{"compound": "cleavage of the CF3CH(CF2)OH–F bond in gas-phase (CF3)2CHOH", "system": "parent molecule: hexafluoroisopropanol", "method": "B2GP-PLYP-D3(BJ)//ωB97X-D3(BJ)", "remark": "not checked against measurements", "bond dissociation energy at 0 K [eV]": 5.21}
{"compound": "gas-phase dissociation SiMe(SiH3) → SiMe + SiH3", "method": "ωB97M-V//ωB97X-D3(BJ)", "remark": "not checked against measurements", "bond dissociation energy at 0 K [eV]": 2.63}
{"compound": "the gas-phase dissociation Co(SiCl3) → Co + SiCl3", "method": "r2SCAN-D4//ωB97X-D3(BJ)", "remark": "not checked against measurements", "bond dissociation energy at 0 K [eV]": 2.57}
{"compound": "the gas-phase dissociation FeCl(CO)4 → Fe(CO)4 + Cl", "method": "PBE0-D3(BJ)//ωB97X-D3(BJ)", "remark": "not checked against measurements; a ground state's spin is unsure", "bond dissociation energy at 0 K [eV]": 3.07}
{"compound": "gas-phase dissociation TiMe3 → TiMe2 + CH3", "method": "ωB97M-V//ωB97X-D3(BJ)", "remark": "not checked against measurements", "bond dissociation energy at 0 K [eV]": 2.72}
{"compound": "gas-phase dissociation AlH(OEt) → AlH + OEt", "method": "CCSD(T)//ωB97X-D3(BJ)", "remark": "not checked against measurements; a structure keeps a stray imaginary mode", "bond dissociation energy at 0 K [eV]": 3.44}
{"compound": "gas-phase dissociation ZnMe2(py) → ZnMe2 + pyridine", "system": "py: pyridine", "method": "B2GP-PLYP-D3(BJ)//ωB97X-D3(BJ)", "remark": "not checked against measurements", "bond dissociation energy at 0 K [eV]": 0.40}
{"compound": "the gas-phase dissociation SnClI → SnCl + I", "method": "CCSD(T)//ωB97X-D3(BJ)", "remark": "not checked against measurements", "bond dissociation energy at 0 K [eV]": 2.65}
{"compound": "cleavage of the WF(OH)–F bond in gas-phase WF2(OH)", "method": "ωB97M-V//ωB97X-D3(BJ)", "remark": "not checked against measurements; a ground state's spin is unsure", "bond dissociation energy at 0 K [eV]": 5.18}
{"compound": "the gas-phase dissociation HNO → NO + H", "method": "PBE0-D3(BJ)//ωB97X-D3(BJ)", "remark": "not checked against measurements", "bond dissociation energy at 0 K [eV]": 1.87}
{"compound": "the gas-phase dissociation MoBr2(CO) → MoBr(CO) + Br", "method": "PBE0-D3(BJ)//ωB97X-D3(BJ)", "remark": "not checked against measurements", "bond dissociation energy at 0 K [eV]": 2.99}
{"compound": "gas-phase dissociation AcOEt → CH3CHOC(O)CH3 + H", "system": "parent molecule: ethyl acetate", "method": "PBE0-D3(BJ)//ωB97X-D3(BJ)", "remark": "not checked against measurements", "bond dissociation energy at 0 K [eV]": 3.92}